{"formula": "tetragonal scheelite BiVO4", "case": "Hf-for-Bi substitution, 1 out of 4", "xc": "r2SCAN", "lattice parameter a [Å]": 5.064, "lattice constant c [Å]": 11.31, "mean dopant-site bond length (CN = 8) [Å]": 2.236, "ΔV_atom/V_atom [%]": -4.892}
{"formula": "Hf3TiAuZn", "sg": "No. 8", "xc": "WC", "density of states N(E) averaged over approximately E_F ± 0.4 eV [states/eV per atom]": 0.651}